DFT-PBEsol gives LaYAl2O6 (P-3m1, no. 164) a B_0 of 168 GPa. PET-MAD-S 1.6 (machine-learned potential) gives PbGeSi4N8 (Pm, no. 6) a B_0 of 168 GPa. DFT (LDA) predicts that TiN has a B_0 of 324 GPa. When it is measured, the bulk modulus is 325 GPa (cubic). PBE+D3 predicts that InGaSSe (R3m) has a B_0 of 33 GPa. PET-MAD-S 1.6 (machine-learned potential) predicts that In4Au3P7 (R3m, no. 160) has a B_0 of 78 GPa. DFT-PBEsol predicts that ordered Zn0.5Hg0.5Te (P3m1, no. 156) has a B_0 of 44 GPa. PET-OMat-S+D3(BJ) (machine-learned potential) gives Cd2HgS3 (P3m1, no. 156) a B_0 of 58 GPa. MACE-MPA-0+D3(BJ) (machine-learned potential) predicts that ordered GeS1.5Se0.5 (P3m1, no. 156) (lattice fixed to that of Sn2S3Se) has a B_0 of 9 GPa.